DFT (r2SCAN) predicts that an O atom (bonded to 4 In; to 3 In and 1 Zn without the defect; 2.72 Å from the defect) at interstitial H (charge -1; as a hydroxyl; nearest metals In at 2.6 Å, Ga at 2.6 Å, Ga at 2.8 Å, In at 2.8 Å and In at 3.1 Å) in amorphous InGaZnO_x (In/Ga/Zn molar ratio 10/1/1) (remark: not checked against measurements; a learned potential made the glass; it may ionize in a larger cell; metals trap two of the electrons, and in HSE06 such forms are almost never as stable as charge +1; includes a lasting rearrangement of the glass; without the cell's charged background, about 0.2 eV higher per unit of positive charge; with the core hole its sign may differ) has an initial-state contribution to the O 1s binding energy shift from the average over O atoms in the defect-free film of 0.03 eV and an initial-state O 1s core-level shift (CLS) from the same atom's binding energy in the pristine structure of -0.48 eV.
RPBE on r2SCAN geometries predicts that Na on Si's site in NiSi [Pnma] (rich limits set by the pure elements or spontaneous vacancies, ignoring other compounds) (remark: not checked against measurements) has a heat of solution of bulk sodium at the Ni-rich limit of 1.12 eV and a heat of solution of bulk sodium at the Si-rich limit of 2.04 eV.
DFT-PBEsol gives the band of the O-H stretch of hydrogen-bonded OH bonded to two Al and Hf (the lower in wavenumber of 2 such; one mode per cell) at the reacting site after the step O-HfCl3* + H2O → O-HfCl2(OH)* + HCl (earlier: HfCl4 binds at O-H and loses Cl as HCl) on hydroxylated α-Al2O3(0001) surface with 15.3 bridging OH groups per nm² (lateral cell size 1.4 nm²) (remark: not checked against measurements; the product may have lower forms) an absolute IR intensity A per cell (E-field perpendicular to the surface) of 5.7 km/mol.
RPBE ΔSCF on r2SCAN+rVV10 geometries predicts that a surface Co atom (bonded to 7 Si, and to P of the adsorbate; 0.4 Å below the adsorbate-free surface's top heavy atom) beside intact adsorbed PH3 on bare CoSi2(111), ending in a Si-Co-Si trilayer (coverage 0.91 per nm²) (remark: its lab check passed, but had no case like this; its calibration, in a metal, may not carry over) has a binding energy of the Co 2p3/2 photoemission line (zero at the Fermi level, calibrated using one measured line) of 778.65 eV.
rev-vdW-DF2 predicts that an adlayer of CO on Si-terminated IrSi(011) (axes b < a < c) (simulation cell of 1.57 nm² in the surface plane) (remark: not checked against measurements; the surface itself rearranges; a forced packing, past saturation) has an integral adsorption energy per adsorbate at 14.0 nm⁻² (negative if bound) of -0.67 eV.
LAK on r2SCAN geometries predicts that an In atom (bonded to 6 O at 2.11 to 2.32 Å) (the lower in coupling of 2 such) in a-InGaZnO4 at a low density of 5.53 g/cm³ (quenched structure 5, no defects) (remark: such values missed their lab check, which had only other elements; a learned potential made the glass) has a ¹¹⁵In NMR quadrupolar coupling parameter C_Q of -217 MHz.
r2SCAN+rVV10 gives Mg-substituted m-phase Hf0.5Zr0.5O2 (P21/c) with a Mg cation fraction of 3.12% and a compensating O-vacancy fraction of 1.56% (epitaxially strained to the (001) plane of the polar phase at 0% biaxial strain, in its own lowest-energy orientation, single Zr16Hf15MgO63 SQS) (remark: not checked against measurements) a mean strain-clamped static permittivity, electronic plus ionic of 18.2, a strain-clamped static relative permittivity normal to the film, longest cell axis out of plane and unique twofold axis in plane of 15.4, a mean optical dielectric constant of 4.69, a smallest principal component of the clamped static dielectric tensor of 15.0, an intermediate principal static dielectric constant at constant strain of 19.5 and a largest principal static relative permittivity ε^S of 20.1.
r2SCAN+rVV10//rev-vdW-DF2 predicts that adsorbed CH2CNHC on Rh(111) (remark: the same calculation in rev-vdW-DF2 missed its lab check; the slab's lower magnetic state isn't used) has a formation energy relative to CH4(g), NH3(g) and H2(g) of 4.01 eV.
B3LYP-D4/C-PCM with no outer waters predicts that the [Co(NH3)(OH)(H2O)4]2+ cation in aqueous media (octahedral coordination, spin singlet) has a d(Co–NH3) of 1.918 Å, a Co–O distance to the hydroxido ligand of 1.839 Å, a r_min(Co–O_water) of 1.931 Å and a length of the longest cobalt–water bond of 1.988 Å.
DFT (r2SCAN) gives an O atom (bonded to 1 In and 3 Zn; 3.67 Å from the defect) at an O vacancy holding two H (charge +2; as one H on metal and a hydroxyl; the missing O was bonded to 1 In and 3 Zn; nearest metals Zn at 1.9 Å, Zn at 2.2 Å, In at 2.3 Å, Zn at 2.8 Å and Zn at 3.1 Å) in amorphous In-Zn mixed oxide with a molar In-to-Zn ratio of 1:5 (remark: not checked against measurements; a learned potential made the glass; without the cell's charged background, about 0.2 eV higher per unit of positive charge; with the core hole its sign may differ) an initial-state contribution to the O 1s binding energy shift from the average over O atoms in the defect-free film of 0.63 eV and an initial-state O 1s core-level shift (CLS) from the same atom's binding energy in the pristine structure of 0.39 eV.
transition-state theory on rev-vdW-DF2//r2SCAN+rVV10 predicts that the etch step *MoOCl3 + *Cl → MoOCl4(g) (the Mo is an adatom, and takes Cl from the terrace) on Mo(110) with its terrace covered by 5.4 Cl per nm² (lateral cell area of 1.12 nm²) (remark: not checked against measurements; its electronic state is in doubt; the products lie above the transition state; the saddle may be that of another motion) has a log10 of the rate constant for crossing the barrier (in s⁻¹) at 25 °C of -1.7, a log10 of the rate constant for crossing the barrier (in s⁻¹) at 250 °C of 4.4 and a log10 of the rate constant for crossing the barrier (in s⁻¹) at 600 °C of 7.6.
r2SCAN+rVV10 predicts that polar orthorhombic (Pca21) ZrO2 with Y on 12.5% of the cation sites, Ti on 6.25% of the cation sites and compensating vacancies on 3.12% of the O sites (stress-free, one quasi-random Zr26Y4Ti2O62 cell, single domain, axis 1 the long one and 3 along the polarization as counted from fluorite) (remark: not checked against measurements; the polar phase is strongly distorted) has a piezoelectric stress constant e33 of -0.60 C/m2, a piezoelectric stress constant e31 of -0.46 C/m2, a piezoelectric stress constant e32 of -0.64 C/m2, a piezoelectric stress constant e15 of 0.02 C/m2 and a piezoelectric stress constant e24 of 0.82 C/m2.